Simulation summary

Task: estimate the optB88-vdW//r²SCAN+rVV10 result for the reaction [C2H5S]* + HfCl4 → Cl* + [C2H5S]HfCl3 at a full inhibitor layer of diethyl sulfide (bound by Et2S → C2H5S* + C2H5*; 2.5 per nm²) on clean Ru(0001) surface (simulation cell cross-section 1.57 nm²) (remark: not checked against measurements; the separated products may be too high).
Answer: reaction energy to the fully separated products, referenced to the separated reactants 0.95 eV

Task: estimate the rev-vdW-DF2 on r²SCAN+rVV10 geometries result for the reaction Si-O + CH3OH → Si-OCH3 + H-O of one molecule with one Si-O bond in SiO<sub>2</sub> (amorphous) (scission of one 1.62 Å bond chosen for its low-energy product, with 4 O around the attacked silicon and 2 Si subtending 143° at the leaving oxygen) (remark: the same calculation in r2SCAN+rVV10 missed its lab check on reaction energies; a learned potential made the glass).
Answer: reaction energy relative to the gas-phase molecule and the pristine glass (negative = exothermic) -0.86 eV